DFT results

According to ωB97M-V without VV10//ωB97X-D3(BJ), gaseous GeMe(OH) (name: hydroxo(methyl)germanium) has an electric dipole moment of 0.92 D.
At the r2SCAN+rVV10 level, the HBr/MgO(100) adsorption system with a bare substrate (coverage 0.71 per nm², reacted: split into Br (on Mg) and H (on O), 1 Br-H bond opened) (remark: not checked against measurements; other products may be lower) shows an energy of reactive adsorption from the gas phase, negative for exothermic adsorption of -1.51 eV.
At the r2SCAN-D4//ωB97X-D3(BJ) level, gaseous CuF(NH2)⁺ (triplet, cation of: amidofluorocopper) (remark: the singlet is spin-contaminated, so the true gap is probably about twice this; a ground state's spin is unsure) shows an electronic energy difference (singlet minus triplet) of 0.03 eV.
At the rev-vdW-DF2 level, an adlayer of acac on Ir(211) (1.82 nm² cell, acac: acetylacetonate) (remark: lies above a mixture of thinner and denser layers in rev-vdW-DF2) shows a φ (coverage 3.3 nm⁻²) of 3.70 eV and a mean net charge per adsorbate from Bader analysis, coverage 3.3 per nm² of -0.48 e.
According to r2SCAN with HSE06 band edges, interstitial P in HfZrO4 (Cmmm) (in the growth that favours it most, with chemical potentials relative to the elements of 0 eV for P) (remark: a lower state may be missing; an unsure finite-size correction; not checked against measurements) has a defect formation energy of the +5 charge state for E$_{F}$ at the valence band edge of -11.85 eV.
At the r2SCAN + Boltzmann transport with a constant mean free path level, orthorhombic YOsB$_{2}$ (Pnma) (r²SCAN meta-GGA geometry, axes labelled c, a, b from longest to shortest) (remark: this method missed its lab check; a component's sign depends on the scattering that is assumed; the bands' parts of the mean Hall coefficient nearly cancel, so unequal scattering could change even its sign) shows an ordinary Hall coefficient for B ∥ a and ω$_{cτ}$ ≪ 1 at 295 K (R$_{H}$ < 0 for electrons) of -9.54 ×10⁻¹⁰ m³/C, a normal Hall coefficient at 295 K (low field along b, negative for n-type conduction) of 6.00 ×10⁻¹⁰ m³/C, a weak-field ordinary Hall constant at 295 K for a c-axis field (positive if hole-like) of -0.787 ×10⁻¹⁰ m³/C and a directionally averaged low-field Hall coefficient R$_{0}$ at T = 295 K of -1.44 ×10⁻¹⁰ m³/C.
According to r²SCAN, an O atom (bonded to 1 In, 1 Ga and 1 Zn; 3.01 Å from the defect) at an O vacancy holding two H (charge 0; as two H on metals; the missing O was bonded to 2 Ga and 2 Zn; nearest metals Ga at 1.8 Å, Zn at 2.1 Å, Ga at 2.7 Å, Zn at 2.7 Å and Zn at 3.6 Å) in low-density a-InGaZnO$_{4}$ model with ρ = 5.24 g·cm⁻³ (remark: such values missed their lab check; a learned potential made the glass; includes a lasting rearrangement of the glass; the sign means little, as η is near 1) has a nuclear quadrupole coupling constant C_Q of ¹⁷O of 4.06 MHz and an EFG asymmetry parameter η of 0.91.
According to HSE, a Si atom (bonded to 5 N at 1.81 to 1.92 Å; 3.1 Å into the amorphous Si3N4 from the interface at the N face (000-1) of GaN) in a stack of Si$_{3}$N$_{4}$/GaN (polar faces) (remark: one small model of the interface) has an IAO partial charge on Si in the ground state of 1.43 e.
According to ωB97M-V/SMD//B3LYP-D4, HF/H$_{3}$PO$_{4}$-induced Si–O scission in Si(OH)$_{2}$F-OSi(OH)$_{3}$ (a cluster mimicking SiO$_{2}$) in aqueous medium (reactants plus 3 explicit H2O, preformed etchant complex conc. 1 M, associative mechanism) (remark: this method missed its lab check; the change with temperature is unreliable) has a ΔG‡ at 80 °C (maximum rise in G from the reactants or any prior minimum) of 61.8 kJ/mol, a lg(k/s⁻¹) per bond from Eyring theory at 80 °C and c(preassociated etchant) = 1 mol/L of 3.7, a ΔG‡ at 160 °C (maximum rise in G from the reactants or any prior minimum) of 82.3 kJ/mol and a lg(k/s⁻¹) per bond from Eyring theory at 160 °C and c(preassociated etchant) = 1 mol/L of 3.0.
At the r2SCAN + Boltzmann transport with a constant mean free path level, Zr5AlPb3 (P63/mcm) (r2SCAN structure) (remark: not checked against measurements) shows a three-axis average of the transverse orbital MR at a field-mean free path product of 100 T nm of 4.5 %, a three-axis average of the transverse orbital MR at a field-mean free path product of 1000 T nm of 84 %, an orbital Δρ/ρ (B ∥ I, three-axis average, Bℓ = 100 T nm) of 1.9 % and an orbital Δρ/ρ (B ∥ I, three-axis average, Bℓ = 1000 T nm) of 27 %.
At the rev-vdW-DF2 on r2SCAN+rVV10 geometries level, one He atom in amorphous SiO2 of ordinary density, built by bond switching (remark: the same calculation in r2SCAN+rVV10 missed its lab check on average over such films; the glass is a bond-switching model) shows an energy barrier for permeation from the gas phase to the highest saddle point on the most favourable path through the glass, median across 5 simulation cells of 0.12 eV and an activation energy for diffusion, from the most stable site to the top of the easiest path through the glass (median of 5 cells) of 0.17 eV.
According to PBEsol + Boltzmann transport with a constant mean free path, MgCu2-type YPt$_{2}$ (r2SCAN lattice parameters and atomic positions) (remark: the same calculation in r2SCAN missed its lab check) has a 1/(e·abs(mean R$_{H}$)) at 295 K of 2.38 ×10²² cm⁻³ and a Hall mobility at 295 K divided by the mean free path in nm of 1.55 cm2/V·s.